Simulation summary

CoGaAl (space group P4_2/mmc), +3% uniaxial strain along [001]
functional: M06-SX
DOS within ~0.2 eV of E_F: 0.278 states/eV per atom

Sc2NbB6 (space group P6/mmm), +5.4% shear strain between [11-20] and [1-100]
functional: rSCAN
DOS within ~0.2 eV of E_F: 0.177 states/eV per atom
ΔE vs. the undeformed cell: 23.36 meV atom⁻¹
shearing stress: 14.52 GPa

TiCu3 (space group Pm-3m)
functional: HISS
DOS within ~0.2 eV of E_F: 0.486 states/eV per atom
electron spin polarization in an energy window around E_F: 30.68 %
highest spin magnetic moment among all atomic sites: 1.634 Bohr magnetons

NaHgBr3 (space group Pm-3m)
functional: LDA (VWN)
DOS within ~0.2 eV of E_F: 0.183 states/eV per atom

Mg4GaSn5 (space group P4/mmm)
functional: r²SCAN+rVV10
DOS within ~0.2 eV of E_F: 0.404 states/eV per atom

molybdenum mononitride (space group P6_3/mmc)
functional: WC
DOS within ~0.2 eV of E_F: 0.395 states/eV per atom

PdAuSn2 (space group P-3m1), at 2 GPa
functional: WC
DOS within ~0.2 eV of E_F: 0.349 states/eV per atom
mean magnitude of the group velocity on the Fermi surface: 9.451 10⁵ m/s

EuMg5 (space group F-43m)
functional: HSE06
DOS within ~0.2 eV of E_F: 0.487 states/eV per atom
electron spin polarization in an energy window around E_F: -4.67 %
highest spin magnetic moment among all atomic sites: 7.062 Bohr magnetons
energy per atom referenced to the P6/mmm structure: 28.15 meV atom⁻¹

Mo3PtNi2 (space group Cmmm)
functional: PBEsol
DOS within ~0.2 eV of E_F: 0.950 states/eV per atom

Y2Ni3MnGe4 (space group P-4m2), -0.8% biaxial strain in the (001) plane
functional: r²SCAN
DOS within ~0.2 eV of E_F: 0.453 states/eV per atom
highest spin magnetic moment among all atomic sites: 3.666 Bohr magnetons
average in-plane normal stress (+ tensile, − compressive): -1.374 GPa

W2RuCo5 (space group Amm2)
functional: LDA
DOS within ~0.2 eV of E_F: 0.899 states/eV per atom

W2NbS5Te (space group P3m1)
functional: LDA
DOS within ~0.2 eV of E_F: 0.286 states/eV per atom

CaCrF6 (space group R-3)
functional: r²SCAN+SOC
remark: doubtful
DOS within ~0.2 eV of E_F: 0.926 states/eV per atom

BaRuGa6 (space group P4/mmm)
functional: PBEsol
DOS within ~0.2 eV of E_F: 0.434 states/eV per atom

ZrMoS2Te2 (space group P-6m2), on the lattice of TiMoS2Te2
functional: HSE06
DOS within ~0.2 eV of E_F: 0.543 states/eV per atom

Ca2Pd3AgIn4 (space group P-4m2)
functional: r²SCAN
remark: doubtful
DOS within ~0.2 eV of E_F: 0.456 states/eV per atom

Fe9Pt (space group P-6m2), on the lattice of Ru9Pt
functional: PBEsol
DOS within ~0.2 eV of E_F: 1.448 states/eV per atom
electron spin polarization in an energy window around E_F: -74.88 %
highest spin magnetic moment among all atomic sites: 2.744 Bohr magnetons

Zr5Ru4In (space group P4/mmm)
functional: LDA
remark: doubtful
DOS within ~0.2 eV of E_F: 0.382 states/eV per atom

YIr2Zn3 (space group P6/mmm)
functional: HSE12s+SOC
DOS within ~0.2 eV of E_F: 0.603 states/eV per atom

SrAg4Zn (space group P-6m2), +3% biaxial strain in the (0001) plane, other dimensions held
functional: rMS-RPBEl
DOS within ~0.2 eV of E_F: 0.437 states/eV per atom
ΔE vs. the undeformed cell: 14.20 meV atom⁻¹
average in-plane normal stress (+ tensile, − compressive): 3.387 GPa

Ta3Ru3AgAl (space group Pmm2)
functional: HSE06
DOS within ~0.2 eV of E_F: 0.523 states/eV per atom

Pd3Si4 (space group C2/m), +2% biaxial strain in the (001) plane
functional: r²SCAN
DOS within ~0.2 eV of E_F: 0.336 states/eV per atom
average in-plane normal stress (+ tensile, − compressive): 3.268 GPa

Co2CrS4 (space group I-42m)
functional: r²SCAN+rVV10
remark: doubtful
DOS within ~0.2 eV of E_F: 0.568 states/eV per atom
electron spin polarization in an energy window around E_F: -23.32 %
highest spin magnetic moment among all atomic sites: 1.841 Bohr magnetons

FeIrPt6 (space group I4/mmm)
functional: rMS-RPBEl
DOS within ~0.2 eV of E_F: 0.761 states/eV per atom
electron spin polarization in an energy window around E_F: 8.85 %
highest spin magnetic moment among all atomic sites: 3.399 Bohr magnetons

CdAg3 (space group P6_3/mmc), +0.75% biaxial strain in the (0001) plane
functional: HSE06
DOS within ~0.2 eV of E_F: 0.202 states/eV per atom

ordered Y2Se0.5Te2.5 (space group C2/m), on the lattice of Y4STe5
functional: r²SCAN-L
DOS within ~0.2 eV of E_F: 0.158 states/eV per atom

La2CrRu3P4 (space group P-4m2)
functional: r²SCAN+SOC
DOS within ~0.2 eV of E_F: 0.532 states/eV per atom
highest spin magnetic moment among all atomic sites: 3.097 Bohr magnetons
magnitude of the largest atomic orbital magnetic moment: 0.029 Bohr magnetons

Sc4NiZnAlGa (space group R3m)
functional: vdW-DF2
DOS within ~0.2 eV of E_F: 0.684 states/eV per atom

Mn2Fe3Al (space group P4/mmm)
functional: PBEsol
DOS within ~0.2 eV of E_F: 1.092 states/eV per atom
electron spin polarization in an energy window around E_F: 74.55 %
highest spin magnetic moment among all atomic sites: 1.762 Bohr magnetons

Mn3CuAl4 (space group Pmmm), +2.4% biaxial strain in the (001) plane
functional: r²SCAN
DOS within ~0.2 eV of E_F: 0.528 states/eV per atom
electron spin polarization in an energy window around E_F: -35.99 %
highest spin magnetic moment among all atomic sites: 2.976 Bohr magnetons

Ti2InN MAX phase, +1.6% biaxial strain in the (10-10) plane, other dimensions held
functional: PBEsol
DOS within ~0.2 eV of E_F: 0.589 states/eV per atom
ΔE vs. the undeformed cell: 7.561 meV atom⁻¹
average in-plane normal stress (+ tensile, − compressive): 5.343 GPa

TaPbSe2 (space group P6_3/mmc)
functional: HSE06
DOS within ~0.2 eV of E_F: 0.380 states/eV per atom